- Mo(110) (bare) against a-Si3N4 terminated by NH2 at 4.3 per nm² and NH at 4.3 per nm², initial uptake of Mo(CO)6 after the inhibitor bis(dimethylamino)dimethylsilane (100 Pa; a full layer wherever it stays), at 10 Pa precursor: transition-state theory on r²SCAN+rVV10 (no better than guessing on published processes) (remark: this method missed its lab check on sticking probabilities; first steps on ideal surfaces, not a film's selectivity; one patch of a glass that a learned potential made; the slab has a lower form; this approach missed its lab check on selectivity; uptake on Mo(110) is rough) log10 of the uptake rate on Mo(110) over that on Si3N4 (150 °C) 2.3, log10 of the uptake rate on Mo(110) over that on Si3N4 (250 °C) 1.6, log10 of the uptake rate on Mo(110) over that on Si3N4 (350 °C) 1.1